DFT results

crystal, system, theory, remark, result
aqueous cleavage of the Si-Si bond of SiH2(NH2)-SiH3 (a cluster model of silicon-rich nitride) by water, "3 additional explicit water molecules, pure water, associative mechanism", ωB97M-V/C-PCM//B3LYP-D4, "this method missed its lab check; in ωB97M-V/SMD it lies below a neighboring minimum, so is no barrier from that side", "Gibbs energy of the third transition state relative to the separated reactants (H transfer, 25 °C) 54.1 kJ/mol"
"hydroxylated α-Al2O3(0001), with 15.3 bridging OH per nm²", "band of the antisymmetric Ru-C stretch of C bonded to O and Ru (mixed with the skeletal bend at Ru bonded to six C and O; rock of CH3 bonded to C; the lower in wavenumber of 2 such; one mode per cell) at the reacting site after the step Ru(dmbd)(CO)3 → Ru(dmbd)(CO)2* + CO (dmbd = 2,3-dimethylbutadiene), 1.4 nm² cell", r²SCAN+rVV10, the product may have lower forms, mean length of the stretching bonds 1.877 Å; Cartesian force constant between the bond's two atoms (along the bond) 11.3 eV/Å²; share of the named motion in the band 24 %
freestanding (112)-oriented tetragonal ZrO₂ (P42/nmc) thin film with a thickness of 8 cation layers, "indexed with a = 3.6 Å, b = 3.6 Å, c = 5.2 Å, slab cell relaxed in plane, per-area values normalized to the as-cut area, no adsorbates", r²SCAN+rVV10, "not checked against measurements; the film left that phase as it relaxed, and what it became depends on the search", "spacing between cation layers 1 and 2 (counted from the surface, mean of both faces) 1.792 Å"
amorphous InGaZnO_x (In/Ga/Zn molar ratio 3/1/1), "O atom (bonded to 4 In; 3.02 Å from the defect) at an O vacancy (charge +2; the missing O was bonded to 1 In, 1 Ga and 1 Zn; nearest metals In at 2.1 Å, Ga at 2.1 Å, Zn at 2.4 Å, In at 3.2 Å and Ga at 3.3 Å)", r²SCAN, "not checked against measurements; a learned potential made the glass; without the cell's charged background, about 0.2 eV higher per unit of positive charge; with the core hole its sign may differ", initial-state O 1s binding-energy shift (relative to its element's mean in the defect-free film) 0.09 eV; initial-state O 1s binding-energy shift (relative to the same atom without the defect) -0.11 eV
zinc-blende gallium monoarsenide, "Ir_Ga, charge 0, spin 1, about Cs symmetry, nucleus: Ga with 4 As at 2.45 to 2.47 Å, 4.04 Å from the atom with the most spin, mean of 3 alike", HSE06, the ground state is unsure; the isotropic part lacks core polarization, principal ⁶⁹Ga hyperfine value (smallest in size) 69.8 MHz; principal ⁶⁹Ga hyperfine value (middle in size) 70.7 MHz; principal ⁶⁹Ga hyperfine value (largest in size) 80.5 MHz
interstitial O at the metastable form of the coincidence interface of tetragonal MoSi2(110) with O-terminated α-quartz SiO2(0001), "A = 1.59 nm² per solute, coincidence lattice of 9:7 surface meshes, azimuthal rotation 19°, SiO₂ strained by 4.4% and 4%", GGA-PBEsol, "the same calculation in r2SCAN missed its lab check; an idealized interface, with no sites tried inside the SiO2; the partner has distorted; the clean interface may be only metastable; on the faces it's nearly two separate defects; the conductor would break within itself first; the fracture surfaces are metastable; the bare oxygen-rich face may have a lower form", Rice-Wang change in the work of separation per solute atom (negative if embrittling) (solute on the MoSi2 fracture surface) 0.35 eV
reaction CH₃C(CH)CH₃* → CH₃CCH₃* + CH* on Mo/Si-terminated tetragonal MoSi₂(110), -, harmonic transition-state theory on rev-vdW-DF2, "this method missed its lab check on barriers; the barrier may be too low, as DFT didn't follow the whole path", "log10 of the forward rate constant in s⁻¹ (200 °C) 7.3; log10 of the forward rate constant in s⁻¹ (300 °C) 8.5; log10 of the forward rate constant in s⁻¹ (400 °C) 9.3; log10 of the backward rate constant in s⁻¹ (300 °C, per site at unit coverages) 3.1"
amorphous InGaZnO4 of low density (4.75 g/cm³), "In atom (neighbours O at 2.09, 2.13, 2.18 and 2.24 Å; H at 1.79 Å; nearest metal Ga at 2.99 Å; 1.79 Å from the defect) at an O vacancy holding two H (charge 0; as two H on metals; the missing O was bonded to 2 In, 1 Ga and 1 Zn; nearest metals In at 2.0 Å, Ga at 2.3 Å, Zn at 2.6 Å, In at 2.6 Å and Zn at 3.5 Å)", r²SCAN ΔSCF, not checked against measurements; a learned potential made the glass; includes a lasting rearrangement of the glass, core-level In 3d binding-energy shift (relative to its element's mean in the defect-free film) 0.31 eV